Computed values

Formula, Symmetry, Functional, Mean distance from V to its 4 nearest neighbours [Å], Mean distance from Nb to its 4 nearest neighbours [Å]
Zr2NbVO8F2, "Cm, #8", DFT-HSE06, 1.704, 1.821